Computed values

O4 Sc1 Ta1 in P21, ε_biax = +4.5% in the (100) plane
functional: GW (G₀W₀@PBE)
theoretical smallest direct gap: 4.530 eV